Calculated properties

- Al6NiCuNb4 in #10: PET-OMat-S (machine-learned potential) enthalpy of mixing ΔH_mix from the R-3m end members Nb2CuAl3 and Nb2NiAl3 -2.511 meV atom⁻¹